{"compound": "Ga4Co5Mn(110) slab", "space_group": "P4/mmm", "system": "4.0 Å film", "method": "GGA-PBEsol", "vacuum work function [eV]": 4.75}
{"compound": "PdCo6Fe(11-20) slab", "space_group": "P3m1", "system": "3.8 Å film", "method": "HSE", "remark": "doubtful: the run may have ended in a false, metastable or unconverged electronic or spin state", "electronic density of states near the Fermi level (within about 0.2 eV) [states/eV per atom]": 0.138, "spin polarization around the Fermi energy [%]": 19.77}
{"compound": "SnTi4Te8(001) slab", "space_group": "F-43m", "system": "5.6 Å film", "method": "HSE", "magnetic moment [Bohr magnetons per atom]": 0.15}
{"compound": "PtSn4S10", "space_group": "C2/m", "method": "HSE06+D3(BJ)", "remark": "doubtful: differences from other cells or methods may come from unequal k-meshes, smearings or other settings", "calculated direct band gap [eV]": 2.338}
{"compound": "cotunnite HfO2", "system": "lutetium-on-hafnium substitution, 1 in 8", "method": "HSE", "remark": "doubtful", "total spin magnetic moment of the cell [μ_B]": 0.500, "maximum atom-resolved spin moment [μ_B]": 0.092}
{"compound": "Al3Ni2Ta(110) slab", "space_group": "P4/mmm", "system": "8.1 Å film", "method": "HSE", "calculated bandgap [eV]": 0.00}
{"compound": "ZnNiY2O6(11-20) slab", "space_group": "R-3", "system": "5.4 Å film", "method": "r2SCAN+rVV10", "valence band maximum below the vacuum level [eV]": 6.46}
{"compound": "ScY2Ge2", "space_group": "P4/mbm", "method": "r²SCAN", "calculated bandgap [eV]": 0.00}
{"compound": "ordered Cd0.5Zn1.5SnO4", "space_group": "R-3m", "system": "neutral vacancy on the oxygen sublattice (next to 1 Sn and 3 Zn), 28-atom cell", "method": "r²SCAN", "average nearest-neighbor outward relaxation at the defect site [angstrom]": 0.070, "maximum host-atom displacement [angstrom]": 0.179}
{"compound": "SnGaCo", "space_group": "F-43m", "system": "zinc-on-gallium substitution, 1 in 8", "method": "HSE", "ΔE_sub [eV]": 0.46}
{"compound": "Cu2CaAs2(100) slab", "space_group": "P4/nmm", "system": "8.2 Å film", "method": "GGA-PBEsol", "vacuum work function [eV]": 4.24}
{"compound": "LiKS", "space_group": "P63/mmc", "system": "chlorine-on-sulfur substitution, 1 in 8", "method": "r²SCAN", "a-axis length [angstrom]": 4.194, "unit-cell parameter c [angstrom]": 9.393, "average bond length at the dopant site (3 nearest neighbors) [angstrom]": 2.586, "relative change in volume per atom [%]": 4.888}
{"compound": "TiZnN2(010) slab", "space_group": "Pna21", "system": "6.5 Å film", "method": "PBEsol+DMFT", "long-time d-shell moment in the paramagnet (maximum over sites) [μ_B]": 0.015, "largest instantaneous d-shell magnetic moment [μ_B]": 1.357}
{"compound": "Pt2Fe2V", "system": "(001) thin film, about 8 Å thick ({110} on the underlying tetragonal axes), with Ir for the outermost Pt", "method": "PBEsol+DMFT", "long-time d-shell moment in the paramagnet (maximum over sites) [μ_B]": 2.299, "largest instantaneous d-shell magnetic moment [μ_B]": 2.628}
{"compound": "Ca3Ag2Zn2P4", "space_group": "P-3m1", "system": "neutral Ag-on-P antisite (3-fold site), 33-atom cell, from the pure elements", "method": "LDA", "remark": "doubtful: it includes the strain energy of another functional's geometry", "E_form [eV]": 3.00}
{"compound": "PdTe2", "space_group": "Pnma", "system": "Se substituting for Te (site 2 of 2), 1 in 16", "method": "rev-vdW-DF2", "electronic density of states near the Fermi level (within about 0.4 eV) [states/eV per atom]": 0.456}